Simulation summary

Formula & Space group & System & Theory & Remark & Principal ⁶⁷Zn hyperfine value (smallest in size) [MHz] & Principal ⁶⁷Zn hyperfine value (middle in size) [MHz] & Principal ⁶⁷Zn hyperfine value (largest in size) [MHz] \\
\hline
InGaZnO$_{4}$ & P2/m & Hf at the In position paired with a vacant Ga site, Ga and Zn ordered in rows, charge -1, spin 1/2, on the In site with 6 O at a mean 2.19 Å, about C1 symmetry, nucleus: Zn with 4 O at 1.95 to 2.00 Å, 1.96 Å from the atom with the most spin, the higher in isotropic coupling's size of 2 such & DFT-HSE06 & the isotropic part lacks core polarization & -14.7 & -17.6 & -21.8 \\